Calculated properties

HSE06 gives H interstitial near SiO2 on polar-face 4H-SiC (0.3 Å into the amorphous SiO2 from interface 2, the C face, (000-1), of 4H-SiC against SiO2, bonded to 1 C + 1 Si at charge +1, bonded to 1 Si at charge -1) (remark: one site in one model; not converged with the cell's size; its depth differs with its charge; this method missed its lab check) a 0/-1 trap level above the valence band edge of 4H-SiC of 2.02 eV, a depth of the 0/-1 charge transition level below the conduction band edge of 4H-SiC of 1.12 eV, an ε(0/-1) − E_VBM, a-SiO2 of 4.35 eV and an E_C − E_t (0/-1, a-SiO2) of 3.12 eV.

TASK predicts that an O vacancy near the interface of Al2O3 on 4H-SiC(0001) (2.9 Å into the amorphous Al2O3 from interface 1, the Si face, (0001), of 4H-SiC against Al2O3, at a site bonded to 3 Al) (remark: one site in one model; a metastable level in HSE06; includes a wider rearrangement of the stack; not converged with the cell's size; a lower structure may be missing; the same calculation in HSE06 missed its lab check) has a +2/+1 trap level above the valence band edge of 4H-SiC of 1.95 eV.